Computed values

monoclinic ZrSn2S4Se2 (space group Cm), +1.5% (010) biaxial strain, out-of-plane dimension fixed by PET-OMat-S+D3(BJ) (machine-learned potential) -> lowest optical phonon frequency at Γ (imaginary shown as negative) 40.30 cm-1
Sr2IrH5 (space group I4mm) by PBEsol -> ΔEf -0.6 eV atom⁻¹
MoPd6Zn (space group P4/mmm) by r²SCAN -> volume 15 Å³/atom
tetragonal Y2Sc2Si2N (space group I4/mmm) by PET-OMat-S (machine-learned potential) -> bulk elastic modulus 93 GPa
rhombohedral Sc2SeP (space group R3m) by PBEsol -> bulk elastic modulus 95 GPa
monoclinic PtTeI2 (space group P21/m) by r2SCAN+rVV10+SOC -> volume 33 Å³/atom
hexagonal NbNiGe (space group P63mc) by HSE06 -> volume 14 Å³/atom
orthorhombic AlB2PAs2 (space group Imm2) by PBEsol (remark: doubtful) -> one-third of the trace of the high-frequency dielectric tensor 10.66, directionally averaged lattice thermal conductivity κL at room temperature 93.21 W m-1 K-1, average lattice thermal conductivity of the isotopically pure crystal at room temperature 94.02 W m-1 K-1, direction-averaged n(0) 3.264
rhombohedral ordered Hg0.2Cd0.8Se0.4Te0.6 (space group R3m), same cell size and shape as HgZn4Se2Te3 by HSE06 -> calculated direct band gap 1.017 eV
PdSe2 (space group P21/c), -1% biaxial strain in the (001) plane by r2SCAN+rVV10 -> E_strain 1.015 meV/atom, mean in-plane stress σ∥ (positive = tensile) -0.722 GPa
tetragonal Pd5Ag (space group P4/mmm) by PBEsol -> (ρλ)_c 12.21 10⁻¹⁶ Ω m²
cubic PdSn (space group P213) by PBEsol -> bulk resistivity at room temperature 67 μΩ·cm
orthorhombic KLi2SbSe2S2 (space group Fmm2) by PBEsol -> effective mass of electrons 0.56 m0
AgHgInS3 (space group Cm) by MS2 (remark: doubtful: it includes the strain energy of another functional's geometry) -> ΔEf -0.3 eV atom⁻¹
rhombohedral CaSb2SnO6 (space group R3) by PBEsol -> ΔEf -1.8 eV atom⁻¹
monoclinic ordered RaMg2Se2.5S0.5 (space group C2) by PET-MAD-S 1.6 (machine-learned potential) -> bulk elastic modulus 48 GPa
hexagonal molybdenum tetraboride (space group P63/mmc) by PBEsol -> N(E) within ~0.2 eV of EF 0.131 states/eV per atom
trigonal CsZnBiF6 (space group P312) by PBEsol -> lowest optical phonon frequency at Γ (imaginary shown as negative) -33.44 cm-1, one-third of the trace of the high-frequency dielectric tensor 2.329, direction-averaged n(0) 1.526, ne − no -0.095
orthorhombic Li4CuNI2 (space group Immm) by r2SCAN+rVV10 -> ΔEf -0.9 eV atom⁻¹
Y2CrN (space group R-3m), -1.5% biaxial strain in the (0001) plane by MS-B86bl -> volume 20 Å³/atom
orthorhombic DySBr (space group Pmmn) by LDA -> N(E) within ~0.2 eV of EF 5.294 states/eV per atom, spin polarisation in the vicinity of the Fermi level -100 %, largest local spin magnetic moment μ_spin 4.803 μB
tetragonal Ba3Ti2S6 (space group I4/mmm), (001) biaxial strain, ε = +0.5% by HSE06 -> largest local spin magnetic moment μ_spin 0.823 μB
Rb3AuBr2 (space group Immm) by r²SCAN -> volume 42 Å³/atom
tetragonal Zr5VAu2 (space group P-4m2) by HSE06 (remark: not the ground state) -> ΔEf -0.3 eV atom⁻¹